First-principles data

Calculations on the Ti-Co-Ni compound TiCoNi2 in I4/mmm with r²SCAN yield a small-sphere absorption in water over the 400–700 nm range of 7.5 μm²/μm³ and a small-sphere absorption in water over the 700–1350 nm range of 3.1 μm²/μm³.